Crystal, Symmetry, Theory, ħω_p [eV], rms band velocity at the Fermi level [×10⁵ m/s], Resistivity–mean free path product (ρλ) [×10⁻¹⁶ Ω m²], "ħω_p,min [eV]", max. plasma freq. [eV], Product of resistivity and electron mean free path along the most favourable axis [×10⁻¹⁶ Ω m²]
Ba2Cu3Au, Fmmm, DFT-r2SCAN, 3.67, 5.92, 23.0, 3.30, 3.97, 20.6
orthorhombic ScPdZn2, "Cmcm, no. 63", DFT-r2SCAN, 4.52, 4.99, 12.8, 3.15, 5.23, 10.4
tetragonal Y4Co3Al16, "P4/mmm, no. 123", DFT-r2SCAN, 2.65, 4.81, 35.8, 1.43, 3.08, 27.2
orthorhombic La3P, "Pnma, no. 62", r2SCAN+rVV10, 1.78, 2.21, 37.5, 1.76, 1.81, 34.7
orthorhombic V6CrPt, "Amm2, no. 38", DFT-r2SCAN, 4.57, 3.89, 10.2, 4.40, 4.80, 9.06
tetragonal ZrGa2, "I4_1/amd, no. 141", DFT-r2SCAN, 3.93, 5.50, 18.7, 3.44, 4.15, 16.3
monoclinic CuAl2CrTi2S8, "Cm, no. 8", DFT-r2SCAN, 0.23, 0.99, 997, 0.20, 0.26, 806
rhombohedral YMgNi17, "R3m, no. 160", DFT-r2SCAN, 3.38, 2.36, 14.0, 3.31, 3.50, 12.5
orthorhombic CaCu3Zn2, "Cmcm, no. 63", DFT-r2SCAN, 4.99, 6.25, 13.4, 3.73, 5.55, 11.0
tetragonal ThSc4Mg3, "P4/mmm, no. 123", DFT-r2SCAN, 3.13, 3.05, 16.6, 2.76, 3.29, 15.5
hexagonal LiCaSn, "P-6m2, no. 187", DFT-r2SCAN, 2.49, 4.24, 35.6, 2.26, 2.59, 31.6
orthorhombic Mo2IrPt, "Pmmm, no. 47", DFT-r2SCAN, 6.13, 5.65, 8.64, 5.07, 7.20, 6.50